According to HSE06, MgCrF5 (Immm) has a calculated least direct gap of 5.64 eV.